Simulation summary

The band of the Hf-Cl stretch of Cl bonded to Hf (mixed with the Hf-O stretch of OH bonded to Hf and Sn; one mode per cell) at the reacting site after the step Sn-O-H* + HfCl4 → Sn-O-HfCl3* + HCl (earlier: SnCl4 binds at O-H and loses Cl as HCl, then H2O replaces the grafted group's Cl with OH, releasing HCl (three times)) on hydroxylated α-cristobalite SiO2(101) (single silanols, 4.9 OH/nm²) (A_cell = 1.6 nm²) was studied in rev-vdW-DF2 (remark: the product may have lower forms), where its mean length of the stretching bonds equals 2.326 Å.
Within r²SCAN, substitutional O (OGe) in Ge (germanium) (at the measured lattice, charge -1, C2v symmetry, local vibrational mode: the 2nd highest of 2) is found to have an isotope shift of the harmonic wavenumber (¹⁸O in place of ¹⁶O at the defect's O) of -6.0 cm-1.
Al on Hf's site next to interstitial Li in monoclinic HfO2 (P21/c) (charge 0) was studied in r²SCAN, where its Bader charge of O (one atom 3.8 Å from the defect's centre) equals -1.36 e, its Bader charge of O (one atom 5.3 Å from the defect's centre) equals -1.29 e and its Bader charge of O (one atom 5.9 Å from the defect's centre) equals -1.30 e.
An In substitutional on Al (InAl) in α-alumina (lowest-energy structure taken separately for each charge) was studied in DD-r²SCAN (remark: the supercell may bias an open shell's anisotropy; not checked against measurements), where its lowest principal value of the elastic dipole (positive if it expands the crystal) (charge +1, Fermi level at the valence band top) equals 16.3 eV, its middle principal value of the elastic dipole (positive if it expands the crystal) (charge +1, Fermi level at the valence band top) equals 19.4 eV and its highest principal value of the elastic dipole (positive if it expands the crystal) (charge +1, Fermi level at the valence band top) equals 22.6 eV.
Within PBEsol on HSE06 geometries, Ge on Si's site next to S on Si's site in diamond cubic Si (Fd-3m) (charge +1, spin 1/2, about C3v symmetry, nucleus: Si with 1 S at 2.34 Å and 3 Si at 2.34 to 2.37 Å, 4.19 Å from the atom with the most spin, mean of 3 alike) is found to have a net spin on the atom (in its Voronoi cell) of 0.050 electrons.
Within PBEsol on r²SCAN+rVV10 geometries, a free-standing (111) film of 5 cation layers cut from polar orthorhombic (Pca21) ZrO2 (polar axis c, with 4 H2O taken up on each face per 46 Å² cell) (remark: not checked against measurements; some molecules are loosely bound and turn easily; sensitive to the arrangement of H) is found to have a vacuum level at the polarization's positive face minus that at its negative face of -1.07 eV.
Within rev-vdW-DF2, O2* → 2 O* on Ru(10-15) with 1.2 nm⁻² of preadsorbed 2,3-dimethylbutadiene (1.69 nm² cell, dmbd: 2,3-dimethylbutadiene) (remark: not checked against measurements; an adsorbed state may be short-lived; it may split as it lands) is found to have a reaction energy (each species adsorbed separately) of -3.68 eV.
the gas-phase formation of CrO2(SiCl3)Cl and SiCl4 from CrO2Cl2 and Si2Cl6 by silylation was studied in CCSD(T)//ωB97X-D3(BJ) (remark: not checked against measurements; a species has a lower, rearranged form), where its reaction enthalpy at 298 K equals -53.0 kJ/mol.